DFT results

intermetallic La6Mg2CoRu (Fm-3m, cubic), Ru-99 Mossbauer data by r²SCAN -> Ru IS vs. Ru metal 0.14 mm/s, Ru quadrupole coupling constant 0.00 mm/s
CaCoRu2B2 (Cmmm), 99Ru Mössbauer spectrum by r²SCAN -> Ru IS vs. Ru metal -0.20 mm/s, Ru quadrupole coupling constant 0.52 mm/s, electric field gradient Vzz at Ru 6.76 ×10²¹ V/m², EFG asymmetry parameter η at the Ru site 0.36